DFT results

* Zn5MgHg2S4Te4 (P1, #1): MACE-MPA-0+D3(BJ) (machine-learned potential) isotropic aggregate V_S 1.578 km/s, θ_D from the mean sound velocity 179.8 K
* alpha-Ga4GeO8 (C2/m), neutral Ga vacancy (6-fold site), 26-atom cell: PBEsol+D3(BJ) net spin magnetic moment per cell 3 Bohr magnetons, maximum spin magnetic moment on a single atom 0.400 Bohr magnetons
* CdI2-type MgI2, atomically thin sheet, 4 layers: DFT (LDA) calculated direct gap E_g,dir 3.671 eV
* willemite-II Si3N4, neutral silicon vacancy defect, 28-atom cell: r2SCAN+D3(BJ) net spin magnetic moment per cell 4 Bohr magnetons, maximum spin magnetic moment on a single atom 0.519 Bohr magnetons